First-principles data

(0001) surface of α-quartz SiO2 with 9.7 geminal silanols per nm², after 6.3 OH/nm² have been substituted by F, one impact of a neutral 25 eV Ar atom, incident along the normal, on a line that passes 0.42 Å from F at the top and 1.70 Å from H 0.1 Å below the top, slab at 0 K, depths below the host's highest atom, negative above it
functional: r2SCAN molecular dynamics
remark: the total energy wasn't well conserved; one trajectory, not a mean
kinetic energy of the slab (at 1.2 fs): 0.00 eV
kinetic energy of the slab (at 7.1 fs): 0.00 eV
kinetic energy of the slab (at 13 fs): 0.07 eV
kinetic energy of the slab (at 20.4 fs): 4.47 eV
kinetic energy of the slab (at 34 fs): 15.37 eV
kinetic energy of the slab (at 50.2 fs): 11.88 eV

clean (-111) surface of monoclinic HfO2, one impact of a neutral 25 eV N atom, incident along the normal, on a line that passes 0.80 Å from O 1.2 Å below the top and 1.59 Å from Hf 1.2 Å below the top, slab at 0 K, depths below the host's highest atom, negative above it
functional: r2SCAN molecular dynamics
remark: the total energy wasn't well conserved; one trajectory, not a mean
kinetic energy of the slab (at 18.6 fs): 1.98 eV
kinetic energy of the slab (at 23.1 fs): 8.22 eV
kinetic energy of the slab (at 64.1 fs): 6.29 eV
kinetic energy of the slab (at 130.4 fs): 11.60 eV
kinetic energy of the slab (at 230.6 fs): 11.24 eV
kinetic energy of the slab (at 373.3 fs): 8.51 eV

Br/Si(100)-(2×1) (two Br per dimer, one on each atom), one impact of a neutral 75 eV Ar atom, incident along the normal, aimed at a point 0.1 Å from the highest Si atom, on a line that passes 0.77 Å from Br 2.1 Å above the top and 0.10 Å from Si at the top, slab at 0 K, depths below the host's highest atom, negative above it
functional: r2SCAN molecular dynamics
remark: the total energy wasn't well conserved; one trajectory, not a mean
kinetic energy of the slab (at 19.6 fs): 22.24 eV
kinetic energy of the slab (at 24.7 fs): 32.73 eV
kinetic energy of the slab (at 66.2 fs): 44.34 eV
kinetic energy of the slab (at 154 fs): 30.88 eV
kinetic energy of the slab (at 212.4 fs): 17.09 eV
kinetic energy of the slab (at 293.4 fs): 18.50 eV